HSE06 run on K2UTcO6 in Fm-3m finished: calculated band gap = 1.98 eV